DFT results

## Hg₂Mg₃Se₅ (No. 119)
BLYP+D3(BJ) results
remark: doubtful: it includes the strain energy of another functional's geometry
energy of formation: -0.95 eV/atom

## In₃Te₄ (No. 166), tin dopant on an indium site (SnIn) (site 1 of 2), 1 in every 12 substituted
vdW-DF-C09 results
remark: doubtful: it includes the strain energy of another functional's geometry
substitution energy: 0.06 eV

## AuLa₃Zn₂ (110) surface (No. 123), 7.9 Å thick
r2SCAN results
remark: doubtful
density of states within about 0.2 eV of the Fermi level: 1.021 states/eV per atom

## CsYCdBr6 (P312)
HSE06 results
calculated band gap: 4.56 eV